When an isolated slab with 2 metal-atom layers built from bulk P21/c ZrO2 in the (111) orientation (double-sided H2O adsorption, 4 per side per 49 Å² cell) is calculated with r2SCAN+rVV10 (remark: not checked against measurements), the surface stress σ_s parallel to the 7.33 Å side of the cell (+ tensile, − compressive) is 1.31 N/m, the surface stress ⊥ 7.33 Å cell edge (+ tensile, − compressive) is -0.37 N/m and the shear surface stress along the 7.33 Å cell edge (absolute value) is 0.35 N/m.